wurtzite BeO [P63mc], +3% uniaxial strain parallel to [0001] by TPSS -> calculated minimum direct energy gap 7.438 eV [experiment: unstrained BeO (wurtzite, P63mc): band gap = 10.63 eV (77 K, direct)]
hexagonal Ir-Ga-Pb compound Ir2GaPb [P-6m2] by PET-OMAD-S (machine-learned potential) -> cell volume per atom 19 A^3/atom